[r²SCAN+rVV10] Sb2OTe2 in P4/nmm (remark: doubtful): N(E) within ~0.2 eV of EF = 0.056 states/eV per atom
[PET-OMat-S (machine-learned potential)] sphalerite zinc telluride, (110)-plane biaxial strain: +1.5%: strain energy = 3.254 meV atom⁻¹, average in-plane stress (tensile positive) = 1.158 GPa
[r²SCAN+D3(BJ)-ATM] SnW3S8 in Imm2: volume per atom = 19.5 Å3/atom
[DFT (r2SCAN)] ordered Ga0.625Al0.375N in P3m1: theoretical band gap Eg = 3.03 eV